First-principles data

Q: What does GFN1-xTB (tight binding) give for 2H-WSSe?
A: The compression modulus is 60 GPa.

In experiments on WO3 (P21/c), the band gap is 2.7 eV (n-type).
Q: What does GGA-PBEsol give for tetragonal WO$_3$ [No. 129] (+3% uniaxial strain along [110])?
A: The calculated band gap is 0.48 eV.